First-principles data

| compound | symmetry | functional | result |
|---|---|---|---|
| ZrCr$_{2}$ | I4$_{1}$/amd | r2SCAN meta-GGA | abs(C$_{Q}$) for Cr 9.18 MHz; max. NQR freq. (Cr) 5.01 MHz |
| ScVRu2 | P4/mmm | r2SCAN meta-GGA | abs(C$_{Q}$) for V 0.160 MHz; max. NQR freq. (V) 0.034 MHz; zz component of the Ru electric-field-gradient tensor in its principal axis system 2.68 ×10²¹ V/m²; η of the EFG at Ru 0.53; abs(C$_{Q}$) for Ru 29.8 MHz; max. NQR freq. (Ru) 8.50 MHz |
| RbKThCl$_{6}$ | P$\bar{3}$1c | r2SCAN+rVV10 | abs(C$_{Q}$) for K 1.16 MHz; max. NQR freq. (K) 0.579 MHz; zz component of the Th electric-field-gradient tensor in its principal axis system 6.89 ×10²¹ V/m²; η of the EFG at Th 0.00; abs(C$_{Q}$) for Th 518 MHz; max. NQR freq. (Th) 156 MHz |
| BaCaBr4 | P2/c | r2SCAN+rVV10 | abs(C$_{Q}$) for Ca 1.10 MHz; max. NQR freq. (Ca) 0.211 MHz |
| SrPdAl$_{6}$ | P4/mmm | r2SCAN meta-GGA | abs(C$_{Q}$) for Pd 40.6 MHz; max. NQR freq. (Pd) 12.2 MHz |
| Dion–Jacobson layered perovskite RbSr$_{2}$Ta$_{3}$O$_{10}$ | - | r2SCAN meta-GGA | abs(C$_{Q}$) for Sr 14.7 MHz; max. NQR freq. (Sr) 2.44 MHz |
| Cs$_{2}$LiTaSe$_{4}$ | Fddd | r2SCAN+rVV10 | abs(C$_{Q}$) for Li 0.045 MHz; max. NQR freq. (Li) 0.023 MHz; zz component of the Ta electric-field-gradient tensor in its principal axis system -6.32 ×10²¹ V/m²; η of the EFG at Ta 0.46; abs(C$_{Q}$) for Ta 484 MHz; max. NQR freq. (Ta) 101 MHz |
| Sr$_{2}$Au$_{4}$ZnGe$_{3}$ | P$\bar{4}$m2 | r2SCAN meta-GGA | abs(C$_{Q}$) for Zn 2.83 MHz; max. NQR freq. (Zn) 0.850 MHz |
| BaCuPuTe3 | Cmcm | r2SCAN+rVV10 | abs(C$_{Q}$) for Cu 4.85 MHz; max. NQR freq. (Cu) 2.56 MHz |
| Ca$_{3}$Mg$_{2}$In | Cmmm | r2SCAN meta-GGA | abs(C$_{Q}$) for In 75.5 MHz; max. NQR freq. (In) 12.6 MHz |
| double perovskite Ba$_{2}$LuRuO$_{6}$ | - | r2SCAN meta-GGA | abs(C$_{Q}$) for Lu 4.01 MHz; max. NQR freq. (Lu) 0.860 MHz; zz component of the Ru electric-field-gradient tensor in its principal axis system 0.006 ×10²¹ V/m²; η of the EFG at Ru 0.00; abs(C$_{Q}$) for Ru 0.063 MHz; max. NQR freq. (Ru) 0.019 MHz |
| RbLaF4 | P4/mmm | r2SCAN meta-GGA | abs(C$_{Q}$) for La 34.2 MHz; max. NQR freq. (La) 7.32 MHz; zz component of the F electric-field-gradient tensor in its principal axis system 2.15 ×10²¹ V/m²; η of the EFG at F 1 |